With HISS, we obtain for cubic perovskite CaCsCl₃ (on the r2SCAN+rVV10 structure) a calculated E_g (direct) of 7.73 eV.
Calculations on VRu₂Si (Fm3̄m) with AM05 yield a spin moment of vanadium of 0.68 μB.